DFT results

compound  case  functional  remark  vertical emission energy for recombination of a conduction band electron with the defect in charge state 0 [eV]  vertical photoionisation energy for electron release from charge state -1 [eV]
m-hafnium oxide  Ir_Hf defect, net spin moment: 1 μB for charge 0, 0 μB for charge -1  r2SCAN  such energies were too low in their lab check  1.74  3.37